r2SCAN+rVV10 run on initially bare wurtzite ZnO(10-10), after replacing 3.0 O per nm² by 2 Br each, removal of one surface atom as ZnBr2(g), 1.34 nm² cell (remark: not checked against measurements; a rebuilt layer, which a real surface needn't reach; an upper bound) finished: removal energy of the most easily removed site found, with surface species providing any ligands = 2.72 eV